{"formula": "amorphous InGaZnO₄", "case": "Zn atom (bonded to 4 O; 2.78 Å from the defect) at an O vacancy (charge 0; the missing O was bonded to 2 In and 2 Zn; nearest metals In at 1.4 Å, Zn at 1.8 Å, In at 2.4 Å, Zn at 2.8 Å and In at 3.8 Å)", "xc": "LAK on r2SCAN geometries", "remark": "such values missed their lab check; a learned potential made the glass", "quadrupole coupling C_Q of ⁶⁷Zn [MHz]": 29.2}
{"formula": "a-InGaZnO (In:Ga:Zn = 4:2:3)", "case": "Zn atom (bonded to 4 O at 1.98 to 2.06 Å), undefected host, quenched structure no. 1", "xc": "HSE06 on r2SCAN geometries", "remark": "such values missed their lab check; a learned potential made the glass", "quadrupole coupling C_Q of ⁶⁷Zn [MHz]": -12.6}
{"formula": "a-InGaZnO (In:Ga:Zn = 3:1:2)", "case": "Zn atom (bonded to 4 O; 3.03 Å from the defect) at an O vacancy (charge +2; the missing O was bonded to 1 In, 1 Ga and 2 Zn; nearest metals Ga at 1.9 Å, In at 2.4 Å, Zn at 2.4 Å, Zn at 2.9 Å and Zn at 3.0 Å)", "xc": "LAK on r2SCAN geometries", "remark": "such values missed their lab check; a learned potential made the glass; includes a lasting rearrangement of the glass", "quadrupole coupling C_Q of ⁶⁷Zn [MHz]": 25.2}
{"formula": "amorphous In-Ga-Zn oxide (In:Ga:Zn = 1:2:1)", "case": "Zn atom (bonded to 4 O; 2.83 Å from the defect) at interstitial H (charge -1; as H on metal; nearest metals Zn at 1.8 Å, In at 1.9 Å, Zn at 2.8 Å, Ga at 3.0 Å and Zn at 3.2 Å)", "xc": "r2SCAN", "remark": "such values missed their lab check; a learned potential made the glass; usually not the lowest form at this charge; includes a lasting rearrangement of the glass", "quadrupole coupling C_Q of ⁶⁷Zn [MHz]": -20.8, "field-gradient asymmetry η": 0.72}
{"formula": "a-InGaZnO (In:Ga:Zn = 1:3:6)", "case": "Zn atom (bonded to 4 O at 1.92 to 2.03 Å), undefected host, quenched structure no. 4", "xc": "r2SCAN with semicore states", "remark": "such values missed their lab check; a learned potential made the glass", "quadrupole coupling C_Q of ⁶⁷Zn [MHz]": 16.3}
{"formula": "amorphous indium zinc oxide with an atomic In:Zn ratio of 1:3", "case": "Zn atom (bonded to 4 O; 2.56 Å from the defect) at interstitial H (charge -1; as a hydroxyl; nearest metals Zn at 2.4 Å, In at 2.5 Å, Zn at 2.6 Å, In at 2.6 Å and Zn at 2.8 Å)", "xc": "r2SCAN", "remark": "such values missed their lab check; a learned potential made the glass; metals trap two of the electrons, and in HSE06 such forms are almost never as stable as charge +1; includes a lasting rearrangement of the glass", "quadrupole coupling C_Q of ⁶⁷Zn [MHz]": 14.7, "field-gradient asymmetry η": 0.49}
{"formula": "a-InGaZnO (In:Ga:Zn = 2:2:1)", "case": "Zn atom (bonded to 4 O at 1.91 to 2.07 Å), undefected host, quenched structure no. 8", "xc": "r2SCAN", "remark": "such values missed their lab check; a learned potential made the glass", "quadrupole coupling C_Q of ⁶⁷Zn [MHz]": 19.6, "field-gradient asymmetry η": 0.62}
{"formula": "amorphous indium zinc oxide with an atomic In:Zn ratio of 1:1", "case": "Zn atom (bonded to 4 O; 3.03 Å from the defect) at an O vacancy holding one H (charge +1; as H on metal; the missing O was bonded to 1 In and 3 Zn; nearest metals Zn at 1.9 Å, Zn at 2.0 Å, Zn at 2.2 Å, In at 2.4 Å and Zn at 3.0 Å)", "xc": "HSE06 on r2SCAN geometries", "remark": "such values missed their lab check; a learned potential made the glass", "quadrupole coupling C_Q of ⁶⁷Zn [MHz]": 20.1}
{"formula": "a-InGaZnO (In:Ga:Zn = 1:1:4)", "case": "Zn atom (bonded to 4 O; 3.90 Å from the defect) at an O vacancy (charge 0; the missing O was bonded to 1 In, 1 Ga and 1 Zn; nearest metals Ga at 1.4 Å, Zn at 1.5 Å, In at 2.8 Å, Ga at 3.3 Å and Zn at 3.5 Å)", "xc": "LAK on r2SCAN geometries", "remark": "such values missed their lab check; a learned potential made the glass", "quadrupole coupling C_Q of ⁶⁷Zn [MHz]": -15.8}
{"formula": "amorphous In-Ga-Zn oxide (In:Ga:Zn = 2:1:2)", "case": "Zn atom (bonded to 4 O; 3.67 Å from the defect) at an O vacancy holding one H (charge +1; as H on metal; the missing O was bonded to 2 In and 2 Zn; nearest metals Zn at 1.8 Å, Zn at 1.9 Å, In at 2.2 Å, In at 2.6 Å and Ga at 3.4 Å)", "xc": "LAK on r2SCAN geometries", "remark": "such values missed their lab check; a learned potential made the glass", "quadrupole coupling C_Q of ⁶⁷Zn [MHz]": 31.0}
{"formula": "amorphous In-Ga-Zn oxide (In:Ga:Zn = 1:3:2)", "case": "Zn atom (bonded to 4 O at 1.94 to 2.06 Å), defect-free, quenched sample 1", "xc": "r2SCAN with semicore states", "remark": "such values missed their lab check; a learned potential made the glass", "quadrupole coupling C_Q of ⁶⁷Zn [MHz]": 19.2}
{"formula": "amorphous indium zinc oxide with an atomic In:Zn ratio of 2:1", "case": "Zn atom (with a share of the trapped electrons; neighbours O at 1.98, 2.00 and 2.09 Å; nearest metal In at 2.58 Å; 1.82 Å from the defect) at an O vacancy (charge 0; the missing O was bonded to 3 In and 1 Zn; nearest metals In at 1.7 Å, Zn at 1.8 Å, In at 2.2 Å, In at 3.0 Å and In at 3.3 Å)", "xc": "LAK on r2SCAN geometries", "remark": "such values missed their lab check; a learned potential made the glass; it may ionize in a larger cell", "quadrupole coupling C_Q of ⁶⁷Zn [MHz]": -21.3, "field-gradient asymmetry η": 0.04}